Task: estimate the r2SCAN meta-GGA result for Rb2TeOF4 (Cmcm, no. 63).
Answer: theoretical Eg (direct) 5.62 eV and theoretical band gap including spin-orbit coupling 5.53 eV

Q: What does r2SCAN meta-GGA give for TiCrGe (Pnma)?
A: The average QTAIM atomic volume of Ti is 11.3 Å3, the average QTAIM atomic volume of Cr is 13.3 Å3 and the average QTAIM atomic volume of Ge is 21.0 Å3.

Q: What does r2SCAN+rVV10 give for Lu2MnSe4 (Fd-3m, no. 227)?
A: The V/N is 26 Å^3/atom.

Task: estimate the r2SCAN meta-GGA result for Mg11Ni4Ga9 (Cmmm, no. 65).
Answer: average Bader charge of Mg 1.52 e, average Bader charge of Ni -1.61 e and average Bader charge of Ga -1.15 e

Task: estimate the r2SCAN meta-GGA result for Nb4SnC2Se (P-6m2, no. 187).
Answer: shortest Nb–C bond length 2.21 Å, shortest Nb–Se bond length 2.72 Å and shortest Nb–Sn bond length 3.00 Å

Task: estimate the r2SCAN meta-GGA result for V4Al2CN (P-3m1, no. 164).
Answer: reflectance (λ = 450 nm) 49 %, reflectance (λ = 550 nm) 47 %, reflectance (λ = 633 nm) 40 % and reflectance (λ = 650 nm) 39 %

Q: What does r2SCAN meta-GGA give for VWB3 (Cmcm, no. 63)?
A: The average QTAIM atomic volume of V is 8.2 Å3, the average QTAIM atomic volume of W is 12.7 Å3 and the average QTAIM atomic volume of B is 7.8 Å3.

Task: estimate the r2SCAN+rVV10 result for Cs2CoSe2 (Ibam).
Answer: elastic constant C44 -0.1 GPa, elastic constant C55 11.5 GPa and elastic constant C66 2.4 GPa